Calculated properties

## BaMnSbSe4 (Pnnm)
PET-OMat, harmonic, on a structure that the potential relaxed and DFT didn't results
MLIP-predicted lowest ω_opt(Γ) (< 0 if imaginary): 30 cm⁻¹
maximum phonon frequency at Γ from a machine-learned interatomic potential (no NAC): 238 cm⁻¹
minimum phonon frequency over cell-doubling q-points with a machine-learned interatomic potential (negative values denote imaginary frequencies): 15 cm⁻¹
imaginary soft-mode frequency from an ML potential (most negative value, 0 if none): 0 cm⁻¹
highest phonon frequency from a machine-learned interatomic potential: 244 cm⁻¹
mean phonon frequency ⟨ω⟩ (MLIP): 113 cm⁻¹